Simulation summary

We ran HSE06-D3(BJ)//r2SCAN+rVV10 on the reaction Ge-H* + MoOCl4 → Ge-MoOCl3* + HCl on Si0.5Ge0.5(100) with OH on each dimer's Si and H on its Ge, on alternate sides of the row (surface cell area 1.22 nm²) (remark: r2SCAN+rVV10 missed its lab check on barriers; one random arrangement of the alloy) and found that its ΔE_TS (vs. separated reactants) is -0.96 eV.
We ran transition-state theory on rev-vdW-DF2//r2SCAN+rVV10 on tris(tert-butoxy)(hydroxy)silane adsorbed on a full inhibitor layer of (dimethylamino)trimethylsilane (bound by SiMe3(NMe2) → SiC5H14N* + ½ H2; 2.0 per nm²), less one molecule per cell, on clean W(110) (surface cell area 1.48 nm²) (remark: not checked against measurements; with estimated vibrations) and found that its Arrhenius E_des for intact molecular desorption at 250 °C is 1.14 eV, its log10 k_des (k_des in s⁻¹) for desorption of the intact molecule at 150 °C is 6.0, its log10 k_des (k_des in s⁻¹) for desorption of the intact molecule at 250 °C is 8.7 and its log10 k_des (k_des in s⁻¹) for desorption of the intact molecule at 350 °C is 10.4.
When TiBr4 adsorbed on a full inhibitor layer of butanethiol (bound by BuSH → C4H9S* + ½ H2; 6.1 per nm²), less one molecule per cell, on clean Cu(111) (surface cell area 1.48 nm²) is calculated with rev-vdW-DF2//r2SCAN+rVV10 (remark: not checked against measurements), the adsorption energy for molecular (undissociated) adsorption, negative if favourable is -0.71 eV.
We ran transition-state theory on optB88-vdW//r2SCAN+rVV10 on the reaction RuCp2 → C10H9Ru* + H* (by C-H scission, and then H2O leaves to the gas, taking the surface's OH with it; RuCp2 = bis(cyclopentadienyl)ruthenium) on amorphous MoO3 with 4.1 OH per nm² (a model of molybdenum's native oxide) (1.46 nm² cell, gas at 10 Pa) (remark: r2SCAN+rVV10 missed its lab check on sticking probabilities; a lower path may exist; a spin crossing wasn't calculated; a structure isn't fully relaxed; from a constrained structure, not a true saddle; its electronic state is in doubt; one patch of a glass that a learned potential made; the path was followed in a higher electronic state; with estimated vibrations) and found that its base-10 logarithm of the reverse rate coefficient in s⁻¹ at 250 °C is 0.3 and its log10 of the probability of reaction per gas-surface collision at 250 °C is -7.8.
We ran rev-vdW-DF2//r2SCAN+rVV10 on the reaction C5H7O2* + H* → Hacac at a full inhibitor layer of acetylacetone (enol) (bound by Hacac + OH* → C5H7O2* + H2O; 2.5 per nm²) on disordered RuO2/Ru(0001) with 3.8 OH nm⁻², a stand-in for ruthenium's native oxide (surface cell area 1.57 nm²) (remark: r2SCAN+rVV10 missed its lab check on layers' densities and losses; its electronic state is in doubt; one patch of a glass that a learned potential made; other bonds change too) and found that its heat of reaction at the DFT energy level (ΔE), to adsorbed products is 1.78 eV, its ΔE_r (gaseous product desorbed) is 2.65 eV and its byproduct desorption energy, E_des is 0.87 eV.
When the reaction [C6H6N]* + SiH3(NSi2H6) → NSi2H6* + [C6H6N]SiH3* at a full inhibitor layer of aniline (bound by aniline → C6H6N* + ½ H2; 4.5 per nm²), less one molecule per cell, on bare TiN(100) (1.78 nm² cell) is calculated with rev-vdW-DF2//r2SCAN+rVV10 (remark: not checked against measurements), the reaction energy from the separated reactants to the adsorbed products is 0.07 eV.
We ran r2SCAN+rVV10 on the reaction Ru(acac)3 → C15H20O6Ru* + H* (by C-H scission; Ru(acac)3 = tris(acetylacetonato)ruthenium) on clean Ru(0001) (surface cell area 1.57 nm²) (remark: not checked against measurements) and found that its ΔE_rxn (separated reactants → adsorbed products, surface annealed) is -4.46 eV.
We ran transition-state theory on ωB97M-V//r2SCAN+rVV10 on the reaction O-H* + SiH(NMe2)3 → O-SiH(NMe2)2* + HNMe2 (SiH(NMe2)3 = tris(dimethylamino)silane) on SiOCH, modeled as methylated amorphous SiO2 with 2.8 Si-CH3 and 1.4 OH per nm² (lateral cell area 1.45 nm², under 10 Pa of gas) (remark: r2SCAN+rVV10 missed its lab check on sticking probabilities; one patch of a glass that a learned potential made; the slab may have a lower form) and found that its base-10 logarithm of the reverse rate coefficient in s⁻¹ at 250 °C is 0.5.